Calculated properties

compound & space group & functional & volume [Å³ per atom] \\
\hline
Y3GaPI & P3m1, #156 & DFT-r2SCAN & 26.6 \\
Ir3Se8 & R-3, #148 & DFT-r2SCAN & 19.8 \\
Ba2IrPtGa2 & P21/m, #11 & r2SCAN+rVV10 & 24.9 \\
CsMgH3 & R-3m, #166 & DFT-r2SCAN & 16.6 \\